Calculated properties

Al3O3N (amorphous), reaction Al-N + H2 → Al-H + H-N of one molecule with one Al-N bond, at one 1.85 Å bond picked as typical, with the attacked Al bonded to 2 O and 2 N, and the leaving N to 4 Al at angles of 85°, 107° and 125° to the bond, at the transition state | r2SCAN+rVV10 (remark: a learned potential made the glass; other bonds change too; the attacked bond doesn't fully break) | partial charge of the attacked aluminum from Bader analysis 2.44 e | Bader charge q(N) of the leaving atom -2.13 e | partial charge (Bader) on the attacking H of the molecule -0.61 e | Bader charge on the transferred H atom 0.30 e